Within DFT (r2SCAN), Ga2ZrO3 in P4/nmm is found to have a ΔH$_{f}$ of -2.27 eV atom⁻¹.